Simulation summary

Crystal; Space group; Method; Result
TiRhAu; Imm2; r2SCAN; "ε″ (interband, 0.5 eV) 40; ε″ (interband, 0.75 eV) 34; ε″ (interband, 1 eV) 24; ε″ (interband, 1.25 eV) 14; ε″ (interband, 1.5 eV) 13; ε″ (interband, 2 eV) 24"
Cs3Ca2CdCl9; P-3m1; r2SCAN+rVV10; E_f -2.4 eV per atom